Calculated properties

PdCuSn2 (space group P3m1), constrained to the AuCuSn2 lattice / GGA-PBE / D(E) averaged from about 0.4 eV below to about 0.4 eV above E_F: 0.464 states/eV per atom